Relaxed structures from a DFT study of interstitial As in GaAlSb2 (P-4m2)

They can include metastable forms and reference structures, such as a clean host or a free molecule. Learned potentials proposed many of the starting structures, and made any amorphous part.

A periodic cell (Al12AsGa12Sb24, charge -3), relaxed in r2SCAN+rVV10 with forces of up to 0.15 eV/Å left:
49
Lattice="-4.3383 -8.6766 -6.1288 4.3383 -8.6766 6.1288 -8.6766 4.3383 6.1288" pbc="T T T"
Ga -4.373 -8.704 -5.937
As -4.331 -8.644 -3.457
Al -2.551 -6.756 -3.286
Al -2.606 -10.559 -3.183
Al -6.161 -6.684 -3.172
Sb -2.272 -12.761 -1.655
Sb -2.239 -4.563 -1.747
Sb -6.441 -4.46 -1.574
Sb -6.663 -8.67 -1.34
Sb -1.976 -8.636 -1.344
Ga -4.258 -4.317 -0.051
Ga -4.31 -8.672 0.003
Ga -8.609 -4.392 -0.004
Ga -4.292 -13.042 0.063
Ga -8.787 -8.669 0.221
Ga 0.108 -8.669 0.214
Sb -0.063 -14.709 0.995
Sb -0.116 -2.656 1.102
Sb -4.329 -6.455 1.517
Sb -4.329 -10.851 1.581
Sb 0.083 -10.797 1.643
Sb -8.77 -2.236 1.562
Sb -4.251 -2.212 1.568
Sb 0.049 -6.554 1.668
Sb -8.857 -6.449 1.661
Al -6.524 -6.406 3.01
Al -6.491 -2.231 3.021
Al -1.915 -2.02 3.003
Al -2.145 -10.891 3.12
Al -2.19 -6.473 3.13
Al -6.502 -10.856 3.153
Al 2.181 -6.456 3.254
Sb -6.445 -8.565 4.521
Sb -2.104 -4.244 4.603
Sb -6.47 -0.103 4.591
Sb -6.535 -13.031 4.704
Sb -2.181 -8.688 4.656
Sb 2.17 -8.697 4.709
Sb -6.482 -4.328 4.673
Ga -8.712 -8.192 5.839
Ga -8.762 -0.461 5.869
Ga -4.362 -8.71 6.189
Ga -0.02 -8.692 6.224
Ga -4.269 -4.315 6.151
Sb -4.271 -6.505 7.688
Sb 0.116 -6.53 7.755
Sb -4.375 -2.207 7.786
Al -6.418 -6.547 9.29
Al -2.107 -6.526 9.271

A periodic cell (Al12AsGa12Sb24, charge -1), relaxed in r2SCAN+rVV10:
49
Lattice="-4.3383 -8.6766 -6.1288 4.3383 -8.6766 6.1288 -8.6766 4.3383 6.1288" pbc="T T T"
As -4.367 -7.887 -4.083
Al -2.279 -10.799 -3.064
Al -6.404 -6.662 -3.14
Al -2.348 -6.569 -3.15
Sb -2.268 -13.003 -1.619
Sb -6.606 -8.749 -1.461
Sb -2.171 -8.658 -1.485
Sb -6.569 -4.472 -1.521
Sb -2.126 -4.424 -1.514
Ga -4.338 -4.365 -0.053
Ga -4.377 -8.724 -0.003
Ga -0.021 -4.43 0.028
Ga -8.689 -4.369 0.053
Sb -4.327 -10.895 1.514
Sb 0.001 -10.712 1.459
Sb -4.341 -6.521 1.485
Sb -0.073 -2.299 1.493
Sb -8.795 -2.196 1.539
Sb -4.394 -2.228 1.517
Sb -8.76 -6.541 1.563
Sb -0.008 -6.526 1.56
Sb -0.015 -13.832 1.907
Al -6.506 -10.902 3.036
Al 2.153 -10.945 3.045
Al -6.513 -6.475 2.988
Al -6.577 -2.174 3.045
Al -2.147 -10.963 3.056
Al -2.206 -6.582 3.076
Al 2.151 -6.566 3.091
Al -2.221 -2.224 3.083
Sb -6.434 -8.662 4.461
Sb -6.5 -13.05 4.592
Sb -2.198 -8.773 4.592
Sb 2.099 -8.761 4.565
Sb -2.192 -4.406 4.609
Sb -6.526 -4.343 4.577
Sb -6.53 -0.036 4.624
Ga -8.682 -8.394 5.759
Ga -8.736 4.159 5.994
Ga -4.362 -8.726 6.13
Ga -0.036 -8.742 6.132
Ga -4.367 -4.393 6.126
Ga -0.016 -4.393 6.146
Ga -8.682 -4.239 6.108
Ga -4.395 -0.058 6.207
Sb -4.332 -6.56 7.649
Sb 0.05 -6.578 7.639
Sb -4.373 -2.246 7.681
Al -2.133 -6.553 9.191

A periodic cell (Al12AsGa12Sb24, charge +1), relaxed in r2SCAN+rVV10 with forces of up to 0.19 eV/Å left:
49
Lattice="-4.3383 -8.6766 -6.1288 4.3383 -8.6766 6.1288 -8.6766 4.3383 6.1288" pbc="T T T"
Al -2.127 -10.893 -2.9
Al -6.667 -6.489 -2.947
Al -2.1 -6.381 -2.93
Sb -2.138 -13.107 -1.476
Sb -6.549 -8.66 -1.469
Sb -2.119 -8.623 -1.51
Sb -6.564 -4.296 -1.476
Sb -2.186 -4.229 -1.434
Ga -4.303 -8.614 -0.053
Ga 0.003 -8.697 0.034
Ga -8.784 -4.326 0.001
Ga -4.387 -4.339 0.03
Sb -4.266 -10.795 1.393
As -12.021 -4.408 1.389
Sb -0.02 -10.935 1.459
Sb -8.772 -6.509 1.507
Sb -4.38 -6.506 1.53
Sb -0.031 -6.469 1.47
Sb -4.419 -2.169 1.533
Sb -8.757 -2.129 1.477
Sb -0.048 -15.037 1.849
Sb -0.091 -2.414 1.909
Al -6.461 -10.725 2.828
Al -2.17 -10.871 3.029
Al -6.583 -6.495 3.036
Al -2.185 -6.497 3.033
Al -6.607 -2.157 3.049
Al -2.369 -2.172 3.204
Sb -6.243 -12.985 4.146
Sb 2.065 -8.702 4.426
Sb -6.51 -8.701 4.526
Sb -2.128 -8.687 4.534
Sb -2.22 -4.382 4.632
Sb -6.555 -4.334 4.576
Sb -6.541 0.037 4.56
Ga -4.325 -8.694 6.025
Ga -8.634 -8.804 6.095
Ga 0.013 -8.722 6.108
Ga -4.401 -4.37 6.11
Ga -0.011 -4.342 6.1
Ga -4.407 0.006 6.126
Ga -8.67 0.077 6.119
Sb -4.383 -6.559 7.568
Sb 0.027 -6.547 7.561
Sb -4.381 -2.183 7.589
Al -2.168 -6.6 9.006
Al -6.534 -6.575 9.101
Al -6.542 -2.135 9.12
Ga -4.199 -4.32 11.447

A periodic cell (Al12AsGa12Sb24, charge -2, atomic moments summing to 0.5 μB), relaxed in r2SCAN+rVV10 with forces of up to 0.25 eV/Å left:
49
Lattice="-4.3383 -8.6766 -6.1288 4.3383 -8.6766 6.1288 -8.6766 4.3383 6.1288" pbc="T T T"
As -3.767 -8.695 -3.741
Al -2.373 -10.662 -3.197
Al -2.362 -6.705 -3.233
Al -6.408 -6.473 -3.164
Sb -2.25 -12.807 -1.575
Sb -6.412 -8.689 -1.602
Sb -2.24 -4.543 -1.642
Sb -6.526 -4.369 -1.519
Sb -1.917 -8.666 -1.309
Ga -0.074 -12.59 -0.104
Ga -8.598 -8.675 -0.015
Ga -4.234 -8.676 0.006
Ga -4.332 -4.366 -0.021
Ga -8.686 -4.349 0.009
Ga -4.35 -13 0.053
Ga 0.006 -0.086 0.091
Ga 0.128 -8.622 0.257
Sb -0.141 -14.774 1.188
Sb -0.18 -2.64 1.278
Sb -8.749 -6.507 1.538
Sb -4.354 -6.499 1.543
Sb -8.746 -2.195 1.542
Sb -4.358 -2.212 1.524
Sb -4.363 -10.826 1.58
Sb 0.066 -10.733 1.687
Sb 0.068 -6.524 1.704
Al -2.134 -2.255 3.01
Al -6.535 -10.83 3.127
Al -2.18 -10.846 3.116
Al -6.54 -6.451 3.056
Al -2.192 -6.498 3.123
Al -6.533 -2.202 3.051
Al 2.218 -10.898 3.211
Al 2.235 -6.426 3.222
Sb -6.537 -13.019 4.63
Sb -6.528 -8.601 4.592
Sb -6.475 -0.061 4.597
Sb -2.201 -8.675 4.657
Sb 2.193 -8.671 4.692
Sb -6.518 -4.325 4.667
Sb -2.199 -4.335 4.668
Ga -8.74 -0.388 5.959
Ga -4.386 -8.688 6.176
Ga -0.012 -8.688 6.176
Ga -4.355 -4.344 6.197
Sb -4.357 -6.522 7.708
Sb -0.009 -6.516 7.691
Sb -4.351 -2.147 7.692
Al -2.177 -6.524 9.238

A periodic cell (Al12AsGa12Sb24, atomic moments summing to 0.5 μB), relaxed in r2SCAN+rVV10 with forces of up to 0.10 eV/Å left:
49
Lattice="-4.3383 -8.6766 -6.1288 4.3383 -8.6766 6.1288 -8.6766 4.3383 6.1288" pbc="T T T"
As -4.336 -9.535 -4.09
Al -2.236 -10.655 -3.134
Al -6.49 -6.443 -3.101
Sb -2.168 -12.885 -1.578
Sb -6.471 -4.273 -1.571
Sb -2.206 -4.336 -1.645
Sb -6.563 -8.573 -1.488
Sb -2.141 -8.574 -1.513
Ga -4.354 -12.949 -0.053
Ga -8.647 -4.294 -0.065
Ga -8.716 -8.628 0.028
Ga -4.343 -8.618 -0.029
Ga -4.301 -4.325 -0.038
Sb -0.014 -15.054 1.422
Sb -4.238 -2.14 1.44
Sb -4.35 -10.787 1.484
Sb 0.009 -10.829 1.51
Sb -0.02 -6.667 1.451
Sb -4.357 -6.468 1.497
Sb -8.742 -6.432 1.482
Sb -8.643 -2.142 1.464
Sb 0.006 -3.535 1.95
Al -6.524 -10.791 3.014
Al -2.18 -10.776 3.029
Al -6.544 -6.464 3.016
Al -2.178 -6.424 3.034
Al -6.424 -2.175 2.959
Al -10.853 -2.147 2.957
Al -2.111 -2.023 3.047
Al 2.12 -6.426 3.051
Sb -6.47 -12.981 4.522
Sb -6.411 0.004 4.453
Sb -6.515 -8.629 4.552
Sb -2.173 -8.603 4.561
Sb 2.147 -8.619 4.551
Sb -6.492 -4.307 4.55
Sb -2.233 -4.244 4.597
Ga -8.639 -0.304 5.771
Ga -8.661 -12.862 5.969
Ga -8.674 -8.564 6.074
Ga -4.347 -8.647 6.079
Ga -0.006 -8.627 6.093
Ga -8.644 -4.438 6.062
Ga -4.372 -4.311 6.148
Sb -4.347 -6.497 7.623
Sb 0.027 -6.444 7.59
Sb -4.388 -2.131 7.649
Al -2.152 -6.465 9.112
Al -6.496 -6.459 9.167

A periodic cell (Al12AsGa12Sb24, charge +1), relaxed in r2SCAN+rVV10 with forces of up to 0.21 eV/Å left:
49
Lattice="-4.3383 -8.6766 -6.1288 4.3383 -8.6766 6.1288 -8.6766 4.3383 6.1288" pbc="T T T"
Al -6.414 -6.566 -3.04
Al -2.236 -10.749 -2.933
Sb -1.753 -8.414 -1.733
Sb -6.541 -4.38 -1.562
Sb -6.734 -8.77 -1.502
Sb -2.163 -4.264 -1.514
Sb -2.2 -12.963 -1.435
As -4.712 -10.3 -0.68
Ga -3.796 -8.178 -0.192
Ga -4.368 -4.365 -0.056
Ga -0.015 -12.998 0.043
Ga -8.69 -4.36 0.004
Ga -0.016 -4.293 0.045
Ga -0.028 -0.025 0.056
Sb -8.572 -2.113 1.394
Sb 0.062 -15.181 1.532
Sb -0.014 -10.814 1.52
Sb 0.013 -6.465 1.532
Sb -4.354 -2.27 1.496
Sb -8.759 -6.501 1.572
Sb -4.364 -6.434 1.579
Sb -0.025 -2.148 1.607
Sb -4.53 -11.247 1.747
Al -10.694 -1.943 2.913
Al -2.199 -10.861 3.033
Al -2.148 -6.524 3.048
Al 2.156 -10.781 3.081
Al -6.581 -6.566 3.071
Al 2.124 -6.442 3.132
Al -2.234 -2.273 3.083
Al -6.5 -2.196 3.059
Al -6.708 -10.903 3.2
Sb -2.154 -8.689 4.54
Sb -6.531 -8.694 4.632
Sb 2.17 -8.632 4.629
Sb -6.414 -4.377 4.579
Sb -6.561 -0.04 4.621
Sb -6.554 -13.095 4.66
Sb -2.155 -4.435 4.654
Ga -0.006 -8.822 6.105
Ga -4.293 -8.627 6.054
Ga -0.017 -4.655 6.233
Ga -4.306 -4.393 6.158
Ga -8.496 -4.288 6.172
Ga -4.484 -0.016 6.254
Sb 0.033 -6.783 7.745
Sb -4.344 -6.537 7.669
Sb -4.423 -2.219 7.679
Al -2.178 -6.562 9.218

A periodic cell (Al12AsGa12Sb24, charge +1), relaxed in r2SCAN+rVV10:
49
Lattice="-4.3383 -8.6766 -6.1288 4.3383 -8.6766 6.1288 -8.6766 4.3383 6.1288" pbc="T T T"
As -3.444 -8.692 -3.716
Al -6.559 -6.477 -3.028
Sb -6.435 -8.693 -1.569
Sb -2.223 -12.99 -1.508
Sb -6.551 -4.335 -1.477
Sb -2.212 -4.347 -1.516
Sb -2.168 -8.662 -1.298
Ga -8.604 -8.69 -0.032
Ga -4.37 -4.352 0.018
Ga -4.397 -8.696 0.123
Ga -8.721 -4.33 0.053
Sb -0.101 -14.979 1.492
Sb -0.041 -10.835 1.547
Sb -8.677 -6.531 1.503
Sb -0.13 -2.392 1.508
Sb -4.364 -2.191 1.518
Sb -8.687 -2.142 1.518
Sb -4.383 -10.879 1.587
Sb -4.37 -6.487 1.56
Sb -0.038 -6.491 1.556
Al -10.822 -6.517 3.04
Al -6.564 -10.866 3.081
Al -2.209 -10.859 3.106
Al 2.15 -10.854 3.085
Al -6.538 -6.486 3.071
Al -2.211 -6.505 3.098
Al 2.161 -6.481 3.08
Al -6.519 -2.176 3.051
Al -2.244 -2.238 3.107
Al -10.821 -2.146 3.053
Sb -6.514 -13.018 4.612
Sb -6.464 -8.67 4.563
Sb -2.167 -8.678 4.61
Sb 2.108 -8.668 4.601
Sb -6.481 -4.331 4.604
Sb -6.437 -0.01 4.566
Sb -2.205 -4.369 4.661
Ga -8.651 -8.504 5.985
Ga -8.636 -0.156 5.981
Ga -4.331 -8.657 6.134
Ga -0.028 -8.682 6.165
Ga -4.358 -4.352 6.185
Ga -8.553 -4.321 6.201
Ga -0.036 -4.336 6.171
Sb -4.367 -2.156 7.649
Sb -4.368 -6.519 7.68
Sb -0.027 -6.511 7.664
Al -2.193 -6.502 9.198
Ga -4.37 -4.343 12.188

A periodic cell (Al12AsGa12Sb24, charge +1), relaxed in r2SCAN+rVV10:
49
Lattice="-4.3383 -8.6766 -6.1288 4.3383 -8.6766 6.1288 -8.6766 4.3383 6.1288" pbc="T T T"
Al -2.218 -10.807 -3.069
Al -6.491 -6.468 -3.063
Al -2.177 -6.495 -3.051
Sb -6.493 -8.647 -1.569
Sb -2.36 -12.914 -1.452
Sb -2.189 -8.657 -1.526
Sb -6.525 -4.338 -1.497
Sb -2.181 -4.329 -1.529
Ga -0.035 -8.655 0.006
Ga -4.358 -8.648 -0.014
Ga -4.338 -4.331 -0.005
Ga -0.025 -4.305 0.007
Ga -0.003 -12.952 0.096
Ga -8.663 -4.437 0.064
Sb 0.001 -15.163 1.522
Sb -4.355 -10.808 1.525
Sb -4.318 -6.493 1.512
Sb -0.01 -6.482 1.507
Sb -4.346 -2.192 1.544
Sb -0.023 -2.133 1.5
Sb -0.039 -10.783 1.57
Sb -8.687 -6.608 1.571
Sb -8.665 -2.267 1.573
Al -6.483 -6.478 3.043
Al -6.48 -10.905 3.123
Al -2.215 -10.848 3.111
Al 2.141 -10.845 3.089
Al 2.112 -6.57 3.094
Al -2.166 -6.518 3.07
Al -6.496 -2.178 3.097
Al -2.168 -2.153 3.061
As -8.699 -9.695 3.71
Sb -2.16 -8.675 4.625
Sb 2.15 -8.699 4.626
Sb -6.558 -4.349 4.604
Sb -2.171 -4.341 4.585
Sb -6.543 -0.01 4.61
Sb -6.481 -13.047 4.654
Sb -6.35 -8.563 4.677
Ga -4.365 -4.544 6.043
Ga -4.328 0.004 6.042
Ga -8.683 -12.974 6.113
Ga -0.008 -8.708 6.163
Ga -4.217 -8.758 6.269
Ga -0.156 -4.382 6.285
Sb -4.322 -2.244 7.43
Sb -4.349 -6.558 7.711
Sb -0.019 -6.565 7.714
Al -2.18 -6.517 9.247

A periodic cell (Al12AsGa12Sb24, charge +1), relaxed in r2SCAN+rVV10 with forces of up to 0.15 eV/Å left:
49
Lattice="-4.3383 -8.6766 -6.1288 4.3383 -8.6766 6.1288 -8.6766 4.3383 6.1288" pbc="T T T"
Al -6.506 -6.536 -3.085
Al -2.586 -11.262 -2.918
Sb -6.518 -8.713 -1.56
Sb -2.112 -8.556 -1.565
Sb -2.182 -4.362 -1.595
Sb -6.435 -4.317 -1.632
Sb -2.382 -13.298 -1.332
Ga -8.637 -4.104 -0.192
Ga -4.355 -8.835 -0.039
Ga -4.318 -4.401 -0.041
Ga -0.05 -4.379 -0.023
Sb -8.347 -6.323 1.177
Sb 0.001 -10.801 1.418
Sb -4.186 -6.604 1.419
Sb -0.069 -2.155 1.412
Sb -0.029 -15.146 1.461
Sb -4.338 -10.941 1.527
Sb -4.333 -2.242 1.483
Sb -8.651 -2.077 1.465
Sb 0.03 -6.467 1.568
Al -10.851 -2.128 2.929
Al -6.506 -10.78 3.041
Al -2.123 -10.82 2.994
Al -6.339 -6.435 2.975
Al -2.184 -2.206 3.041
Al -6.49 -2.131 3.023
Al 2.172 -6.593 3.084
Al -2.127 -6.532 3.084
As -9.094 -6.115 3.68
Sb -6.52 -12.971 4.536
Sb -6.527 -8.607 4.546
Sb 2.16 -8.758 4.582
Sb -2.174 -8.699 4.585
Sb -2.192 -4.359 4.604
Sb -6.424 -4.264 4.564
Sb -6.564 -0.008 4.607
Ga -8.735 -8.636 6.043
Ga -8.667 -12.955 6.074
Ga -0.008 -8.75 6.111
Ga -4.353 -8.586 6.088
Ga -8.588 -4.225 6.123
Ga -4.324 -4.238 6.14
Ga -4.382 0.007 6.094
Ga -0.183 -4.516 6.29
Sb -4.346 -6.435 7.613
Sb -0.065 -6.671 7.747
Sb -4.347 -2.092 7.681
Al -6.524 -6.535 9.125
Al -2.239 -6.527 9.225

A periodic cell (Al24AsGa24Sb48, atomic moments summing to 0.4 μB), relaxed in r2SCAN+rVV10:
97
Lattice="8.6766 0 -12.2576 4.3383 13.0149 -6.1288 8.6766 4.3383 12.2576" pbc="T T T"
As 13.036 12.071 -16.299
Al 10.896 10.946 -15.302
Sb 10.806 8.698 -13.786
Sb 10.801 13.063 -13.706
Sb 15.23 13.077 -13.701
Ga 13.015 8.676 -12.295
Ga 8.663 8.674 -12.231
Ga 8.644 12.964 -12.204
Ga 13.012 13.025 -12.232
Sb 8.69 2.345 -10.791
Sb 13.02 6.52 -10.752
Sb 8.699 6.519 -10.733
Sb 8.673 10.818 -10.702
Sb 13.018 10.836 -10.739
Sb 17.371 15.211 -10.707
Al 6.545 2.152 -9.228
Al 10.835 2.18 -9.208
Al 10.863 6.507 -9.196
Al 10.855 10.84 -9.191
Al 15.19 10.823 -9.199
Al 15.193 15.167 -9.19
Sb 6.519 4.301 -7.673
Sb 10.852 4.34 -7.661
Sb 6.563 8.632 -7.747
Sb 10.835 8.676 -7.651
Sb 15.185 8.655 -7.66
Sb 6.521 13 -7.669
Sb 10.858 13.018 -7.658
Sb 15.196 12.996 -7.653
Ga 8.682 4.335 -6.143
Ga 13.012 4.328 -6.139
Ga 8.664 8.657 -6.128
Ga 13.012 8.655 -6.141
Ga 8.689 13.02 -6.144
Ga 13.023 12.991 -6.138
Ga 17.367 12.998 -6.129
Sb 4.33 6.229 -4.704
Sb 4.326 2.085 -4.561
Sb 8.683 2.188 -4.595
Sb 8.661 6.498 -4.609
Sb 13.011 6.499 -4.613
Sb 12.98 10.828 -4.612
Sb 17.356 10.836 -4.609
Sb 8.616 10.851 -4.632
Sb 13.053 15.154 -4.604
Sb 17.428 15.19 -4.624
Sb 4.343 9.446 -4.14
Al 6.515 2.172 -3.061
Al 2.199 6.506 -3.106
Al 6.468 6.488 -3.102
Al 10.839 6.487 -3.077
Al 15.186 6.482 -3.089
Al 10.798 10.821 -3.075
Al 15.165 10.835 -3.089
Al 10.863 15.156 -3.081
Al 15.239 15.161 -3.075
Al 6.471 10.959 -3.05
Sb 15.181 8.665 -1.561
Sb 6.51 4.343 -1.52
Sb 10.844 4.324 -1.531
Sb 15.187 4.317 -1.534
Sb 2.185 4.355 -1.549
Sb 6.533 8.686 -1.549
Sb 10.84 8.652 -1.531
Sb 10.836 12.996 -1.529
Sb 15.195 12.997 -1.53
Ga 17.365 4.507 -0.072
Ga 17.358 8.788 -0.067
Ga 4.339 4.335 -0.004
Ga 8.681 4.299 -0.005
Ga 13.016 4.335 -0.018
Ga 8.678 8.617 0.003
Ga 13.023 8.663 -0.029
Ga 13.015 12.997 -0.032
Ga 8.717 13.033 0.062
Sb 4.342 2.17 1.52
Sb 8.683 6.458 1.529
Sb 13.037 6.504 1.507
Sb 8.667 10.804 1.498
Sb 13.023 10.832 1.495
Sb 13.014 15.175 1.484
Al 10.86 6.459 3.039
Al 10.834 10.772 3
Al 15.203 10.782 3.012
Al 10.873 15.176 3.044
Al 15.163 15.178 3.039
Al 6.507 6.483 3.052
Sb 10.78 12.956 4.498
Sb 6.496 4.314 4.589
Sb 10.86 4.313 4.604
Sb 10.831 8.625 4.571
Ga 13.008 12.645 5.822
Ga 13.009 8.441 6.047
Ga 8.671 4.328 6.094
Ga 8.679 8.665 6.117
Sb 8.676 6.495 7.63
Al 10.826 6.509 9.192

A periodic cell (Al24AsGa24Sb48, charge -1), relaxed in r2SCAN+rVV10:
97
Lattice="8.6766 0 -12.2576 4.3383 13.0149 -6.1288 8.6766 4.3383 12.2576" pbc="T T T"
Sb 10.84 8.726 -13.808
Sb 10.783 13.015 -13.742
Sb 15.216 13.028 -13.744
Ga 13.007 8.685 -12.269
Ga 12.999 13.018 -12.277
Sb 8.68 6.758 -10.822
Sb 13.001 6.519 -10.738
Sb 8.651 10.929 -10.699
Sb 13.007 10.856 -10.745
Sb 17.361 15.202 -10.729
Sb 8.674 3.563 -10.341
As 8.669 0.871 -10.199
Al 6.632 2.096 -9.266
Al 10.714 2.131 -9.263
Al 6.552 6.453 -9.224
Al 10.811 6.482 -9.21
Al 10.844 10.849 -9.195
Al 15.173 10.866 -9.2
Sb 6.509 8.637 -7.691
Sb 10.828 8.667 -7.668
Sb 15.166 8.691 -7.667
Sb 6.489 13.013 -7.676
Sb 10.817 13.034 -7.674
Sb 15.165 13.049 -7.671
Sb 6.455 4.278 -7.649
Sb 10.892 4.304 -7.638
Ga 8.669 4.349 -6.173
Ga 17.345 13.047 -6.163
Ga 12.981 13.067 -6.162
Ga 4.315 0.037 -6.092
Ga 4.341 4.337 -6.093
Ga 12.999 4.393 -6.078
Ga 8.66 8.684 -6.138
Ga 12.993 8.706 -6.145
Ga 8.651 13.023 -6.141
Sb 4.331 10.674 -4.67
Sb 12.961 10.899 -4.654
Sb 4.311 2.187 -4.585
Sb 8.662 2.185 -4.627
Sb 4.344 6.49 -4.607
Sb 8.668 6.508 -4.625
Sb 13.018 6.564 -4.579
Sb 8.64 10.856 -4.614
Sb 17.344 10.876 -4.648
Sb 12.961 15.225 -4.621
Sb 17.343 15.204 -4.62
Al 15.141 10.922 -3.154
Al 6.499 2.189 -3.079
Al 10.833 2.195 -3.091
Al 6.509 6.53 -3.068
Al 10.829 6.536 -3.07
Al 15.2 6.541 -3.084
Al 6.462 10.876 -3.071
Al 10.814 10.877 -3.074
Al 19.525 10.922 -3.123
Al 15.151 15.229 -3.101
Al 19.54 15.22 -3.094
Sb 2.226 4.399 -1.649
Sb 15.159 4.359 -1.562
Sb 15.119 8.762 -1.641
Sb 15.165 13.064 -1.569
Sb 6.489 4.359 -1.532
Sb 10.83 4.358 -1.537
Sb 6.506 8.7 -1.53
Sb 10.845 8.704 -1.529
Sb 10.823 13.041 -1.523
Ga 17.357 9.057 -0.339
Ga 17.341 13.225 -0.07
Ga 4.314 4.356 -0.01
Ga 8.659 4.377 -0.016
Ga 13.002 4.353 -0.02
Ga 8.672 8.701 -0.006
Ga 13.027 8.696 -0.01
Ga 8.674 13.009 0.04
Ga 13.01 13.024 -0.025
Sb 4.246 2.178 1.501
Sb 8.705 6.536 1.526
Sb 13.094 6.516 1.5
Sb 13.037 10.86 1.514
Sb 13.007 15.195 1.496
Sb 8.691 10.843 1.551
Al 10.906 6.528 3.048
Al 10.848 15.193 3.049
Al 6.432 2.194 3.051
Al 6.51 6.515 3.051
Al 10.867 10.832 3.062
Al 15.156 15.168 3.065
Sb 6.472 4.356 4.611
Sb 10.853 4.363 4.596
Sb 10.865 8.679 4.616
Sb 10.842 13.013 4.575
Ga 12.987 17.18 6.04
Ga 8.667 4.346 6.089
Ga 8.67 8.696 6.095
Ga 13.023 12.893 6.065
Sb 8.669 6.52 7.612
Al 10.814 6.505 9.174

A periodic cell (Al24AsGa24Sb48, charge +1), relaxed in r2SCAN+rVV10:
97
Lattice="8.6766 0 -12.2576 4.3383 13.0149 -6.1288 8.6766 4.3383 12.2576" pbc="T T T"
Al 10.874 10.876 -15.323
Sb 10.898 8.731 -13.757
Sb 10.876 13.026 -13.767
Sb 15.194 13.01 -13.773
Ga 8.677 4.334 -12.261
Ga 8.702 8.682 -12.279
Ga 8.694 13.013 -12.273
Ga 13.06 8.687 -12.239
Ga 13.04 13.003 -12.231
Sb 12.948 6.445 -10.839
Sb 8.688 6.514 -10.762
Sb 8.692 10.847 -10.751
Sb 8.677 2.167 -10.745
Sb 13.067 10.831 -10.687
Sb 17.348 15.171 -10.714
Al 6.514 2.165 -9.2
Al 10.845 2.152 -9.201
Al 6.532 6.516 -9.216
Al 10.848 6.494 -9.217
Al 10.857 10.84 -9.199
Al 15.181 15.184 -9.17
Al 15.247 10.848 -9.134
Sb 6.678 4.344 -7.683
Sb 10.903 4.328 -7.678
Sb 14.803 8.579 -7.741
Sb 6.49 8.676 -7.667
Sb 10.759 8.662 -7.673
Sb 6.485 13.039 -7.73
Sb 10.841 13.014 -7.673
Sb 15.193 13.023 -7.616
Ga 8.653 13.003 -6.182
Ga 8.785 4.33 -6.122
Ga 13.037 4.291 -6.14
Ga 4.614 4.392 -6.085
Ga 4.35 8.71 -6.129
Ga 8.623 8.655 -6.128
Ga 12.996 13.019 -6.135
Ga 17.366 13.141 -6.124
Ga 12.808 8.649 -6.03
Sb 4.353 2.188 -4.648
Sb 8.692 2.166 -4.601
Sb 12.946 6.449 -4.598
Sb 8.67 6.495 -4.605
Sb 4.383 6.552 -4.593
Sb 8.664 10.841 -4.641
Sb 4.359 10.874 -4.614
Sb 12.979 10.854 -4.603
Sb 12.995 15.174 -4.598
Sb 17.361 15.255 -4.571
Sb 17.405 11.034 -4.517
Al 6.51 2.174 -3.076
Al 10.81 10.834 -3.065
Al 15.153 10.805 -3.084
Al 6.522 10.856 -3.069
Al 10.805 15.132 -3.091
Al 15.175 15.225 -3.074
Al 6.528 6.517 -3.038
Al 10.803 6.481 -3.037
Al 15.039 6.494 -2.989
Al 2.248 6.565 -3.015
Sb 2.129 4.335 -1.579
Sb 15.241 13.021 -1.598
Sb 6.507 4.332 -1.526
Sb 10.823 4.328 -1.488
Sb 15.165 4.327 -1.493
Sb 6.533 8.695 -1.518
Sb 10.845 8.663 -1.525
Sb 15.171 8.673 -1.505
Sb 10.826 12.989 -1.524
Ga 4.298 4.277 -0.074
Ga 13.065 12.959 -0.116
Ga 0.014 0.017 -0.022
Ga 8.656 4.342 0.034
Ga 12.999 4.364 0.018
Ga 12.998 8.647 0.011
Ga 8.689 8.669 0.004
Ga 8.672 13.005 0.025
Sb 13.091 10.86 1.431
Sb 4.311 2.139 1.483
Sb 8.709 10.826 1.546
Sb 13.021 15.01 1.528
Sb 8.648 6.526 1.554
Sb 12.985 6.502 1.557
Al 6.392 6.41 2.974
Al 10.953 11.009 2.95
Al 15.197 15.17 3.04
Al 10.804 6.553 3.126
Al 10.85 15.197 3.06
Sb 11.349 8.855 4.412
Sb 6.501 4.274 4.582
Sb 10.83 4.356 4.641
Sb 10.854 13.062 4.623
As 8.262 7.301 5.379
Ga 9.389 9.252 6.023
Ga 8.649 4.106 6.136
Sb 8.511 6.208 7.758
Al 10.829 6.547 9.099
